Computed values

r2SCAN meta-GGA predicts that Ga$_3$Pd$_2$Ba (No. 191) has a ΔH$_f$ of -0.58 eV/atom.

r2SCAN meta-GGA gives Hg$_8$Au$_5$ (No. 217) a net magnetic moment μ of 0.00 Bohr magnetons per atom.